crystal; space group; case; theory; mean electron effective mass [m_e]; observed
Au2RbAs; Cmcm; -; HLE16; 0.20; -
ScAuO2; R-3m; -; r²SCAN; 0.63; -
PbS; P6_3mc; ε_biax = -2% in the (0001) plane; r2SCAN+rVV10; 0.19; unstrained PbS (halite, Fm-3m): electron mass 0.16 m_e (density-of-states)
AsS2; C2/m; +1% uniaxial strain along [010]; optPBE-vdW; 0.58; -
MgZnPI; Pmm2; -; PBEsol; 0.34; -
BaSiTe3; C2/m; -; EV93; 0.75; -
CuBGeS4; I-4; -; WC; 0.33; -
NbTaSc2O8; P2; -; SCAN; 2.01; -
Ca2Ba2Sb2Se; I4/mmm; -; GLLB-SC; 0.30; -
Zn5MgSe2Te4; P3m1; -; PBEsol; 0.10; -
Ag3AsS4; Pmn21; -; r²SCAN; 0.17; -
Ga2Al4AsSb5; Pmm2; -; MS-B86bl; 0.14; -